Computed values

We ran rev-vdW-DF2 on tetragonal TlPb2F5 (space group I4/mmm, #139) and found that its bulk modulus is 31 GPa. We ran r2SCAN on orthorhombic Nb6Mo5Ni (space group Immm, #71) and found that its bulk modulus is 218 GPa. When trigonal W2RuCo2Si4 (space group P3m1, #156) is calculated with PET-OMat-S (machine-learned potential), the bulk modulus is 187 GPa. We ran MACE-MPA-0 (machine-learned potential) on CoPd5Ni6 (space group Pmm2) and found that its bulk modulus is 176 GPa. We ran PET-OMat-S+D3(BJ) (machine-learned potential) on Cd5Hg3S8 (space group P3m1) and found that its bulk modulus is 58 GPa. We ran MEAM (force field) on triclinic TiNiAl4 (space group P-1, #2) and found that its bulk modulus is 117 GPa. When tetragonal Fe5Pt3 (space group I4/mmm, #139) is calculated with r2SCAN, the bulk modulus is 202 GPa. We ran PBEsol on Ni3P2 (space group P-4m2) and found that its bulk modulus is 190 GPa. When cubic LiTaOsSn (space group F-43m, #216) is calculated with PBEsol, the bulk modulus is 189 GPa. We ran PET-OMat-S+D3(BJ) (machine-learned potential) on monoclinic RhTeBr (space group C2/m, #12) and found that its bulk modulus is 41 GPa. We ran PET-OMat-S (machine-learned potential) on hexagonal CaNi2Ga (space group P6_3/mmc, #194) and found that its bulk modulus is 63 GPa. We ran MACE-MPA-0 (machine-learned potential) on rhombohedral MgCdZn2O4 (space group R3m, #160) and found that its bulk modulus is 107 GPa. We ran BLYP on cubic LiHfPd2 (space group Fm-3m, #225) and found that its bulk modulus is 111 GPa. When hexagonal SrMg5 (space group P6/mmm, #191) is calculated with BLYP, the bulk modulus is 28 GPa. We ran r2SCAN on tetragonal CaLaMn4As4 (space group P4/mmm, #123) and found that its bulk modulus is 46 GPa. When rhombohedral Hf2Zr2C3O (space group R-3m, #166) is calculated with MACE-MPA-0 (machine-learned potential), the bulk modulus is 259 GPa. When orthorhombic LuScNb2Si2 (space group Ima2, #46) is calculated with PBEsol, the bulk modulus is 122 GPa. When tetragonal Rh8Fe (space group I4/mmm, #139) is calculated with SevenNet-l3i5 (machine-learned potential), the bulk modulus is 256 GPa. We ran GAM on tetragonal MgHgPb2As4 (space group I-4, #82) (lattice parameters set to MgHgSn2As4 values) and found that its bulk modulus is 45 GPa. We ran r2SCAN+D3(BJ) on monoclinic C7H8N4O (space group P2_1, #4) and found that its bulk modulus is 12 GPa. When Cd4SeSTe2 (space group Aem2) is calculated with PBEsol, the bulk modulus is 48 GPa. We ran PBEsol on BaAu3Ni2 (space group P6/mmm) and found that its bulk modulus is 117 GPa. When trigonal Mg2TaSe3 (space group P-3m1, #164) is calculated with r2SCAN, the bulk modulus is 87 GPa. We ran PET-OMat-S (machine-learned potential) on monoclinic Pd4In3Sn3 (space group Pm, #6) and found that its bulk modulus is 78 GPa.